| compound | symmetry | case | functional | result |
|---|---|---|---|---|
| NaTa6Nb4S4 | P4/mmm | - | r2SCAN | net spin moment 0.00 μB/atom |
| Y2Bi12PtRuO24 | P1 | - | r2SCAN | atomic volume 17.1 Å³ per atom |
| BaLa9As8SeS | Pmmm | - | r²SCAN+rVV10 | bulk modulus B_0 69 GPa |
| Cs2Sc6S9 (0001) | P-31m | - | r²SCAN+rVV10 | surface energy per unit area 0.34 J m⁻² |
| MgIr3O6 | P21 | (12-1) surface | r2SCAN | surface energy per unit area 1.58 J m⁻² |
| Mo6Ni16Si7 | Fm-3m | - | r2SCAN | ΔH_f -0.42 eV per atom |
| Sr2Cu2Al | Immm | - | r2SCAN | net spin moment 0.00 μB/atom |
| Mg3Ta4O12F2 (10-11) | P3 | - | r2SCAN | surface energy per unit area 1.20 J m⁻² |